First-principles data

r2SCAN-D4/SMD//B3LYP-D4 predicts that NH3-promoted Si–N hydrolysis of the silicon nitride model cluster Si(OH)3-NH2 in water (3 additional explicit H₂O, etchant at 1 mol L⁻¹, associative reaction path) (remark: this method missed its lab check; ωB97M-V's Si-N barriers are far below those from measured etch rates) has a largest free energy barrier at 25 °C measured from the reactants or any preceding minimum of 34.6 kJ mol⁻¹ and a log10 of the pseudo-first-order Eyring rate constant per bond in s⁻¹ at 25 °C and 1 mol/L etchant of 6.7. DLPNO-CCSD(T)/CBS//B3LYP-D4 plus ωB97M-V/SMD solvation predicts that the acid hydrolysis of the Si–C bond in Si(OH)2F-CH2SiH3 (a cluster model of SiC or SiCO) by H3O⁺ in aqueous solution (adduct-free direct pathway, 1 M etchant, 3 added explicit waters) (remark: this method missed its lab check; probably too high, as the hydronium must stay beside the bond) has a largest free energy barrier at 25 °C measured from the reactants or any preceding minimum of 178.1 kJ mol⁻¹ and a log10 of the pseudo-first-order Eyring rate constant per bond in s⁻¹ at 25 °C and 1 mol/L etchant of -18.4. PBE0-D3(BJ)/SMD//B3LYP-D4 gives the reaction Ge(OH)3-OGe(OH)3 + HO2⁻ (aq, Ge-O cleavage, anion O-O bond kept, GeO2 cluster model) (3 additional explicit H₂O, etchant at 1 mol L⁻¹, associative reaction path) (remark: this method missed its lab check) a largest free energy barrier at 25 °C measured from the reactants or any preceding minimum of 37.0 kJ mol⁻¹ and a log10 of the pseudo-first-order Eyring rate constant per bond in s⁻¹ at 25 °C and 1 mol/L etchant of 6.3. LC-ωPBE-D3(BJ)/SMD//B3LYP-D4 gives the H3PO4-assisted Si-O hydrolysis step in aqueous etching of SiO2 (modeled by the Si(OSiH3)3-OH cluster) (3 additional explicit water molecules, 1 M etchant, associative pathway, not the lowest path found) (remark: this method missed its lab check) a largest free energy barrier at 25 °C measured from the reactants or any preceding minimum of 74.3 kJ mol⁻¹.